Simulation summary

[rev-vdW-DF2] bare W(110) surface, ordered monolayer of the phosphonic acid C12H24F3O3P (R-PO(OH)2 → RPO3H* + ½ H2, R = 12,12,12-trifluorododecyl), packing density 3.54 molecules/nm², 1 per supercell (remark: not checked against measurements): reaction energy per molecule (from the uncoated surface and the gas, negative if favourable) = -3.61 eV, reaction energy per area (from the uncoated surface and the gas, negative if favourable) = -12.8 eV/nm², work function of the uncoated surface = 5.06 eV
[BEEF-vdW on rev-vdW-DF2 geometries] Si(111) with a full monolayer of atomic H in atop positions, ordered monolayer of the alkene C14H28 (Si-H* + R-CH=CH2 → Si-CH2CH2R*, R = dodecyl), packing density 3.91 molecules/nm², 2 per supercell (remark: not checked against measurements): reaction energy per molecule (from the uncoated surface and the gas, negative if favourable) = -1.73 eV
[optB88-vdW on rev-vdW-DF2 geometries] bare monoclinic HfO2(001), ordered monolayer of the alcohol C12H26O (R-OH → RO* + H*, R = dodecyl, H* on a surface anion), 3.79 molecules per nm², 1 per cell (remark: not checked against measurements): reaction energy per molecule (from the uncoated surface and the gas, negative if favourable) = -3.46 eV
[rev-vdW-DF2] bare Mo(110) surface, ordered monolayer of the phosphonic acid C6H7O3P (R-PO(OH)2 → RPO3* + H2, R = phenyl), packing density 4.09 molecules/nm², 2 per supercell (remark: not checked against measurements): reaction energy per molecule (from the uncoated surface and the gas, negative if favourable) = -3.61 eV, reaction energy per area (from the uncoated surface and the gas, negative if favourable) = -14.7 eV/nm², work function of the uncoated surface = 4.85 eV
[optB88-vdW on rev-vdW-DF2 geometries] bare Ru(0001) surface, ordered monolayer of the phosphonic acid C2H7O3P (R-PO(OH)2 → RPO3H* + ½ H2, R = ethyl), packing density 4.54 molecules/nm², 2 per supercell (remark: not checked against measurements): reaction energy per molecule (from the uncoated surface and the gas, negative if favourable) = -2.34 eV
[BEEF-vdW on rev-vdW-DF2 geometries] unfunctionalized Cu2O(111), ordered monolayer of the carboxylic acid C7H6O2 (R-COOH → RCOO* + H*, R = phenyl, H* on a surface anion), packing density 3.23 molecules/nm², 1 per supercell (remark: not checked against measurements; a non-stoichiometric surface may be more stable; protons moved, so the layer isn't quite the equation's product; includes a rearrangement of the surface): reaction energy per molecule (from the uncoated surface and the gas, negative if favourable) = -1.56 eV
[rev-vdW-DF2] TiO2(101) (anatase, clean surface), ordered monolayer of the thiol C4H10S (R-SH → RS* + H*, R = butyl, H* on a surface anion), packing density 5.17 molecules/nm², 2 per supercell (remark: not checked against measurements; protons moved, so the layer isn't quite the equation's product): reaction energy per molecule (from the uncoated surface and the gas, negative if favourable) = -1.01 eV, reaction energy per area (from the uncoated surface and the gas, negative if favourable) = -5.2 eV/nm²
[optB88-vdW on rev-vdW-DF2 geometries] bare Cu(111) surface, ordered monolayer of the thiol C18H38S (R-SH → RS* + ½ H2, R = octadecyl), packing density 3.64 molecules/nm², 1 per supercell (remark: not checked against measurements; without the metal adatoms that real thiolates bind): reaction energy per molecule (from the uncoated surface and the gas, negative if favourable) = -3.18 eV
[r2SCAN+rVV10 on rev-vdW-DF2 geometries] unfunctionalized TiN(100), ordered monolayer of the carboxylic acid C7H6O2 (R-COOH → RCOO* + ½ H2, R = phenyl), packing density 3.2 molecules/nm², 2 per supercell (remark: not checked against measurements): reaction energy per molecule (from the uncoated surface and the gas, negative if favourable) = -2.80 eV, work function of the uncoated surface = 2.79 eV
[optB88-vdW on rev-vdW-DF2 geometries] bare Co(0001) surface, ordered monolayer of the amine C12H27N (R-NH2 → RNH2*, R = dodecyl), packing density 4.76 molecules/nm², 1 per supercell (remark: not checked against measurements): reaction energy per molecule (from the uncoated surface and the gas, negative if favourable) = -2.12 eV
[rev-vdW-DF2] bare Ag(111) surface, ordered monolayer of the thiol C12H26S (R-SH → RS* + ½ H2, R = dodecyl), packing density 3.97 molecules/nm², 2 per supercell (remark: not checked against measurements; without the metal adatoms that real thiolates bind): reaction energy per molecule (from the uncoated surface and the gas, negative if favourable) = -1.62 eV, reaction energy per area (from the uncoated surface and the gas, negative if favourable) = -6.5 eV/nm²
[optB88-vdW on rev-vdW-DF2 geometries] bare Pt(111), ordered monolayer of the thiol C11H24S (R-SH → RS* + ½ H2, R = undecyl), 5 molecules per nm², 1 per cell (remark: not checked against measurements): reaction energy per molecule (from the uncoated surface and the gas, negative if favourable) = -2.55 eV
[BEEF-vdW on rev-vdW-DF2 geometries] adsorbate-free monoclinic WO3(001) surface, ordered monolayer of the thiol C12H23F3S (R-SH → RS* + H*, R = 12,12,12-trifluorododecyl, H* on a surface anion), packing density 3.69 molecules/nm², 2 per supercell (remark: not checked against measurements; protons moved, so the layer isn't quite the equation's product): reaction energy per molecule (from the uncoated surface and the gas, negative if favourable) = -1.41 eV
[optB88-vdW on rev-vdW-DF2 geometries] bare Ir(111) surface, ordered monolayer of the carboxylic acid C19H38O2 (R-COOH → RCOO* + ½ H2, R = octadecyl), packing density 4.49 molecules/nm², 2 per supercell (remark: not checked against measurements; a thicker slab probably binds a little more strongly): reaction energy per molecule (from the uncoated surface and the gas, negative if favourable) = -2.99 eV
[optB88-vdW on rev-vdW-DF2 geometries] pristine α-Al2O3(0001), ordered monolayer of the carboxylic acid C12H24O3 (R-COOH → RCOO* + H*, R = 11-hydroxyundecyl, H* on a surface anion), packing density 3.41 molecules/nm², 2 per supercell (remark: not checked against measurements): reaction energy per molecule (from the uncoated surface and the gas, negative if favourable) = -3.75 eV
[BEEF-vdW on rev-vdW-DF2 geometries] adsorbate-free monoclinic ZrO2(-111) surface, ordered monolayer of the phosphonic acid C10H6F17O3P (R-PO(OH)2 → RPO3H* + H*, R = 1H,1H,2H,2H-perfluorodecyl, H* on a surface anion), packing density 3.38 molecules/nm², 3 per supercell (remark: not checked against measurements; protons moved, so the layer isn't quite the equation's product): reaction energy per molecule (from the uncoated surface and the gas, negative if favourable) = -3.18 eV
[optB88-vdW on rev-vdW-DF2 geometries] bare Au(111) surface, ordered monolayer of the phosphonic acid C12H27O3P (R-PO(OH)2 → RPO3* + H2, R = dodecyl), packing density 3.43 molecules/nm², 1 per supercell (remark: not checked against measurements; without the herringbone reconstruction): reaction energy per molecule (from the uncoated surface and the gas, negative if favourable) = -0.12 eV
[r2SCAN+rVV10 on rev-vdW-DF2 geometries] bare Rh(111) surface, ordered monolayer of the thiol C8H18S (R-SH → RS* + ½ H2, R = octyl), packing density 4.6 molecules/nm², 2 per supercell (remark: not checked against measurements): reaction energy per molecule (from the uncoated surface and the gas, negative if favourable) = -2.75 eV, work function of the uncoated surface = 5.25 eV